gas-phase reaction B(NEtMe)3 + H2O → B(NEtMe)2(OH) + HNEtMe; ωB97M-V//PBE0-D3(BJ) (remark: not checked against measurements); heat of reaction at 298 K (ΔH, negative if exothermic): -29.0 kJ mol⁻¹; Gibbs free energy change of the reaction at 298 K and 1 bar: -44 kJ mol⁻¹; Gibbs free energy change of the reaction at 500 K and 1 bar: -55 kJ mol⁻¹; Gibbs free energy change of the reaction at 700 K and 1 bar: -65 kJ mol⁻¹